Within r²SCAN, HfZr3O8 (Pmm2) (+2.4% biaxial strain in the (100) plane) is found to have a volume per atom of 12 Å^3/atom.